First-principles data

[r²SCAN] ZnMoN2 (space group P63/mmc): Zn 3d orbital occupancy per atom = 10, centre of gravity of the occupied Zn 3d states with respect to the top of the valence band = -7.48 eV, Mo 4d orbital occupancy per atom = 4.3, centre of gravity of the occupied Mo 4d states with respect to the top of the valence band = -4.27 eV, N 2p orbital occupancy per atom = 4.3, centre of gravity of the occupied N 2p states with respect to the top of the valence band = -5.02 eV
[r²SCAN] In₃Cu₂NiZr₂Hf (space group Amm2, orthorhombic): Cu 3d orbital occupancy per atom = 9.6, centre of gravity of the occupied Cu 3d states with respect to the Fermi energy = -3.41 eV, In 5s orbital occupancy per atom = 1.1, centre of gravity of the occupied In 5s states with respect to the Fermi energy = -6.38 eV, In 5p orbital occupancy per atom = 2.6, centre of gravity of the occupied In 5p states with respect to the Fermi energy = -2.96 eV
[r²SCAN] Ag₃SeS (space group P-1, triclinic): Ag 4d orbital occupancy per atom = 9.7, centre of gravity of the occupied Ag 4d states with respect to the Fermi energy = -3.93 eV, Se 4p orbital occupancy per atom = 4.8, centre of gravity of the occupied Se 4p states with respect to the Fermi energy = -3.12 eV, S 3p orbital occupancy per atom = 4.8, centre of gravity of the occupied S 3p states with respect to the Fermi energy = -3.20 eV
[r²SCAN] SnInRh₄Mg₂ (space group P4/mmm, tetragonal): Sn 5s orbital occupancy per atom = 1.3, centre of gravity of the occupied Sn 5s states with respect to the Fermi energy = -8.57 eV, Sn 5p orbital occupancy per atom = 2.8, centre of gravity of the occupied Sn 5p states with respect to the Fermi energy = -4.13 eV
[r2SCAN+rVV10] Cd₂KRb₂Cl₇ (space group I4/mmm, tetragonal): Cl 3p orbital occupancy per atom = 5.7, centre of gravity of the occupied Cl 3p states with respect to the top of the valence band = -1.26 eV
[r2SCAN+rVV10] HfLa₄As₅ (space group I4, tetragonal): La 5d orbital occupancy per atom = 2.0, La 4f orbital occupancy per atom = 0.2, centre of gravity of the occupied La 4f states with respect to the Fermi energy = -1.99 eV, Hf 5d orbital occupancy per atom = 2.6, As 4s orbital occupancy per atom = 1.5, centre of gravity of the occupied As 4s states with respect to the Fermi energy = -10.53 eV
[r²SCAN] ZnRhRuTi (space group F-43m, cubic): Zn 3d orbital occupancy per atom = 9.9, centre of gravity of the occupied Zn 3d states with respect to the Fermi energy = -6.73 eV
[r²SCAN] Ba2Ti6O11N2 (space group Cm): N 2p orbital occupancy per atom = 4.1, centre of gravity of the occupied N 2p states with respect to the top of the valence band = -1.79 eV
[r²SCAN] Gd3Pt2Tl3 (space group P-62m): Tl 6s orbital occupancy per atom = 1.3, centre of gravity of the occupied Tl 6s states with respect to the Fermi energy = -6.68 eV, Tl 6p orbital occupancy per atom = 2.0, centre of gravity of the occupied Tl 6p states with respect to the Fermi energy = -2.36 eV
[r2SCAN+rVV10] Sn₄InAs₅ (space group R3m, rhombohedral): In 5s orbital occupancy per atom = 1.0, centre of gravity of the occupied In 5s states with respect to the top of the valence band = -6.33 eV, In 5p orbital occupancy per atom = 1.7, Sn 5s orbital occupancy per atom = 1.5, centre of gravity of the occupied Sn 5s states with respect to the top of the valence band = -6.93 eV, Sn 5p orbital occupancy per atom = 2.2
[r²SCAN] NaBi(SeO4)2 (space group C2/m): O 2p orbital occupancy per atom = 4.9, centre of gravity of the occupied O 2p states with respect to the top of the valence band = -2.51 eV
[r2SCAN+rVV10] C₁₃H₁₄O₃S (space group P-1, triclinic): C 2p orbital occupancy per atom = 2.7, centre of gravity of the occupied C 2p states with respect to the top of the valence band = -5.14 eV, H 1s orbital occupancy per atom = 0.6, centre of gravity of the occupied H 1s states with respect to the top of the valence band = -5.67 eV, O 2p orbital occupancy per atom = 4.4, centre of gravity of the occupied O 2p states with respect to the top of the valence band = -5.13 eV
[r²SCAN] ZrTiAl2 (space group P4/mmm): Zr 4d orbital occupancy per atom = 3.4, centre of gravity of the occupied Zr 4d states with respect to the Fermi energy = -1.91 eV, Ti 3d orbital occupancy per atom = 2.8, centre of gravity of the occupied Ti 3d states with respect to the Fermi energy = -1.46 eV, Al 3p orbital occupancy per atom = 2.3, centre of gravity of the occupied Al 3p states with respect to the Fermi energy = -2.86 eV
[r2SCAN+rVV10] In₂PbTl₂Br₆ (space group C2/m, monoclinic): In 5s orbital occupancy per atom = 1.9, centre of gravity of the occupied In 5s states with respect to the top of the valence band = -2.49 eV, In 5p orbital occupancy per atom = 0.9, Br 4p orbital occupancy per atom = 5.4, centre of gravity of the occupied Br 4p states with respect to the top of the valence band = -2.51 eV
[r2SCAN+rVV10] HgRbICl₂ (space group Pmmn, orthorhombic): Rb 4p orbital occupancy per atom = 6.0, centre of gravity of the occupied Rb 4p states with respect to the top of the valence band = -9.44 eV, Hg 5d orbital occupancy per atom = 9.9, centre of gravity of the occupied Hg 5d states with respect to the top of the valence band = -5.73 eV, I 5p orbital occupancy per atom = 5.4, centre of gravity of the occupied I 5p states with respect to the top of the valence band = -0.96 eV
[r²SCAN] NbRh6Ga5 (space group Immm): Ga 4p orbital occupancy per atom = 2.1, centre of gravity of the occupied Ga 4p states with respect to the Fermi energy = -4.59 eV
[r²SCAN] ZnPt₃Y₂Si₄ (space group P-4m2, tetragonal): Y 4d orbital occupancy per atom = 2.2, centre of gravity of the occupied Y 4d states with respect to the Fermi energy = -2.90 eV, Pt 5d orbital occupancy per atom = 9.0, centre of gravity of the occupied Pt 5d states with respect to the Fermi energy = -4.67 eV, Zn 3d orbital occupancy per atom = 9.9, centre of gravity of the occupied Zn 3d states with respect to the Fermi energy = -7.87 eV
[r²SCAN] Ba8SrMg4H (space group I4/m): Ba 5p orbital occupancy per atom = 6.0, centre of gravity of the occupied Ba 5p states with respect to the Fermi energy = -14.56 eV, H 1s orbital occupancy per atom = 1.7, centre of gravity of the occupied H 1s states with respect to the Fermi energy = -4.22 eV
[r²SCAN] LuPaO4 (space group P4/mmm): Lu 5d orbital occupancy per atom = 1.1, centre of gravity of the occupied Lu 5d states with respect to the top of the valence band = -3.31 eV, Lu 4f orbital occupancy per atom = 14, centre of gravity of the occupied Lu 4f states with respect to the top of the valence band = -2.27 eV, Pa 6d orbital occupancy per atom = 1.5, centre of gravity of the occupied Pa 6d states with respect to the top of the valence band = -3.97 eV
[r²SCAN] Sc3HfCu4 (space group R-3m): Sc 3d orbital occupancy per atom = 1.9, centre of gravity of the occupied Sc 3d states with respect to the Fermi energy = -2.01 eV, Hf 5d orbital occupancy per atom = 3.3, centre of gravity of the occupied Hf 5d states with respect to the Fermi energy = -2.29 eV, Cu 3d orbital occupancy per atom = 9.7, centre of gravity of the occupied Cu 3d states with respect to the Fermi energy = -3.49 eV
[r2SCAN+rVV10] La2AgInSe5 (space group Pnma): Ag 4d orbital occupancy per atom = 9.8, centre of gravity of the occupied Ag 4d states with respect to the top of the valence band = -3.71 eV, La 5d orbital occupancy per atom = 1.8, La 4f orbital occupancy per atom = 0.2, centre of gravity of the occupied La 4f states with respect to the top of the valence band = -1.55 eV, In 5s orbital occupancy per atom = 1.0
[r2SCAN+U] AgCu6VMo5O24 (space group P1): Ag 4d orbital occupancy per atom = 9.8, centre of gravity of the occupied Ag 4d states with respect to the top of the valence band = -1.79 eV, Cu 3d orbital occupancy per atom = 9.1, centre of gravity of the occupied Cu 3d states with respect to the top of the valence band = -4.28 eV, V 3d orbital occupancy per atom = 2.9, centre of gravity of the occupied V 3d states with respect to the top of the valence band = -3.95 eV
[r²SCAN] Ba3Al3Si2 (space group Cmcm): Ba 5p orbital occupancy per atom = 6.0, centre of gravity of the occupied Ba 5p states with respect to the Fermi energy = -13.94 eV, Al 3p orbital occupancy per atom = 2.6, centre of gravity of the occupied Al 3p states with respect to the Fermi energy = -2.44 eV, Si 3p orbital occupancy per atom = 3.5, centre of gravity of the occupied Si 3p states with respect to the Fermi energy = -2.48 eV
[r2SCAN+U] SnCuF₆ (space group C2/c, monoclinic): F 2p orbital occupancy per atom = 5.6, centre of gravity of the occupied F 2p states with respect to the top of the valence band = -2.80 eV
[r²SCAN] In₃AgPt₁₂ (space group P4/mmm, tetragonal): In 5p orbital occupancy per atom = 2.1, centre of gravity of the occupied In 5p states with respect to the Fermi energy = -4.79 eV
[r²SCAN] Zn₃Gd (space group Cmcm, orthorhombic): Gd 5d orbital occupancy per atom = 3.0, centre of gravity of the occupied Gd 5d states with respect to the Fermi energy = -2.09 eV, Gd 4f orbital occupancy per atom = 7.1, centre of gravity of the occupied Gd 4f states with respect to the Fermi energy = -5.34 eV, Zn 3d orbital occupancy per atom = 9.9, centre of gravity of the occupied Zn 3d states with respect to the Fermi energy = -7.36 eV
[r²SCAN] CsClF2 (space group Pnnm): Cs 5p orbital occupancy per atom = 6.0, centre of gravity of the occupied Cs 5p states with respect to the top of the valence band = -5.36 eV, Cl 3p orbital occupancy per atom = 4.6, centre of gravity of the occupied Cl 3p states with respect to the top of the valence band = -1.71 eV, F 2p orbital occupancy per atom = 5.5, centre of gravity of the occupied F 2p states with respect to the top of the valence band = -2.39 eV
[r²SCAN] GaCuNiCa (space group R3m, rhombohedral): Ni 3d orbital occupancy per atom = 9.0, centre of gravity of the occupied Ni 3d states with respect to the Fermi energy = -1.67 eV, Cu 3d orbital occupancy per atom = 9.7, centre of gravity of the occupied Cu 3d states with respect to the Fermi energy = -3.37 eV, Ga 4s orbital occupancy per atom = 1.4, centre of gravity of the occupied Ga 4s states with respect to the Fermi energy = -6.92 eV
[r²SCAN] Tl₂Mg₅ (space group Ibam, orthorhombic): Tl 6s orbital occupancy per atom = 1.7, centre of gravity of the occupied Tl 6s states with respect to the Fermi energy = -7.21 eV, Tl 6p orbital occupancy per atom = 3.9, centre of gravity of the occupied Tl 6p states with respect to the Fermi energy = -2.43 eV
[r²SCAN] Sn₅Cu₂Ca₅ (space group Immm, orthorhombic): Cu 3d orbital occupancy per atom = 9.8, centre of gravity of the occupied Cu 3d states with respect to the Fermi energy = -2.89 eV, Sn 5s orbital occupancy per atom = 1.6, centre of gravity of the occupied Sn 5s states with respect to the Fermi energy = -7.15 eV, Sn 5p orbital occupancy per atom = 3.6, centre of gravity of the occupied Sn 5p states with respect to the Fermi energy = -1.94 eV
[r2SCAN+rVV10] ordered Rb₀.₇₅Li₀.₂₅TlCl₂ (space group C2/m, monoclinic): Rb 4p orbital occupancy per atom = 6.0, centre of gravity of the occupied Rb 4p states with respect to the top of the valence band = -9.12 eV, Tl 6s orbital occupancy per atom = 1.9, centre of gravity of the occupied Tl 6s states with respect to the top of the valence band = -3.16 eV, Tl 6p orbital occupancy per atom = 0.7, Cl 3p orbital occupancy per atom = 5.6
[r2SCAN+rVV10] C30H28N2O4S4 (space group P-1): C 2p orbital occupancy per atom = 2.7, centre of gravity of the occupied C 2p states with respect to the top of the valence band = -5.34 eV, H 1s orbital occupancy per atom = 0.7, centre of gravity of the occupied H 1s states with respect to the top of the valence band = -5.42 eV, O 2p orbital occupancy per atom = 4.6, centre of gravity of the occupied O 2p states with respect to the top of the valence band = -4.20 eV